C15 UOs2 by PBEsol+SOC (remark: doubtful) => magnetization M 0.03 Bohr magnetons per atom